{"formula": "orthorhombic RbSr₂As₅", "sg": "Cmc2₁, orthorhombic", "case": "hydrogen at an interstitial site (Hᵢ)", "xc": "the study of a defect (r2SCAN+rVV10, against HSE06's band edges)", "energy of formation of the defect with the Fermi energy at the gap centre, in the growth limit that favours it [eV]": 1.24}
{"formula": "orthorhombic SrGa₂B₂O₇", "sg": "Cmcm, orthorhombic", "xc": "G0W0@r2SCAN", "onset of fast impact ionization (II) by conduction electrons in one-shot GW [eV]": 13.6, "hot-electron lifetime 15 eV above the conduction band edge (G0W0) [fs]": 3.97, "calculated G0W0 band gap used for the impact ionization rates [eV]": 7.13}
{"formula": "anti-ThCr2Si2-type Gd₂BiO₂", "xc": "r²SCAN", "highest magnetic moment on any atom [μ_B]": 6.85, "saturation magnetisation μ_0M_s [T]": 0.00, "magnitude of the spin polarization at the Fermi level [%]": 0.00, "lowest energy among non-FM spin configurations, referenced to FM [meV per magnetic atom]": -8}
{"formula": "rhombohedral TlBiO₃", "sg": "R-3, rhombohedral", "xc": "r²SCAN", "G-modulus [GPa]": 16, "Young's modulus [GPa]": 40}
{"formula": "kyawthuite (BiSbO₄)", "sg": "C2/c, monoclinic", "xc": "HSE06 (on a learned potential's structures, which DFT didn't relax again where its forces were small, with any size correction from that potential's own relaxations, and in HSE06's lattice)", "copper interstitial migration energy along the most favorable pathway (HSE06) [eV]": 0.404}
{"formula": "tetragonal SiSe₂(110) slab", "sg": "I-42d, tetragonal", "xc": "r2SCAN+rVV10", "electron affinity χ from a semilocal functional [eV]": 4.00, "semilocal ionization energy [eV]": 6.74}
{"formula": "trigonal Ba₇BiRu₁₆O₄₈", "sg": "P31m, trigonal", "xc": "r²SCAN", "G-modulus [GPa]": 36, "Young's modulus [GPa]": 96}
{"formula": "Ca2Ni3O8", "sg": "C2/m", "xc": "r2SCAN+U", "magnetic moment per atom [μ_B/atom]": 0.00}
{"formula": "monoclinic CuV₂Te₄(001) slab", "sg": "Pm, monoclinic", "case": "slab: large", "xc": "RPBE", "RPBE adsorption energy of CO [eV]": -0.961}
{"formula": "monoclinic Sr₂Cu₂HfSe₅", "sg": "C2/m, monoclinic", "xc": "r2SCAN+rVV10", "B0 [GPa]": 56}
{"formula": "SmAuIn", "sg": "P-62m", "case": "(11-21) surface", "xc": "r²SCAN", "hydrogen adsorption energy calculated with the r²SCAN functional [eV]": -0.623, "energy of adsorption of CO (r²SCAN meta-GGA) [eV]": -1.19, "ΔE(H*) − ΔE(CO*) computed with r2SCAN [eV]": 0.57}
{"formula": "trigonal Y₂ZnGa₃", "sg": "P3m1, trigonal", "xc": "r²SCAN", "magnetic moment per atom [μ_B/atom]": 0.00}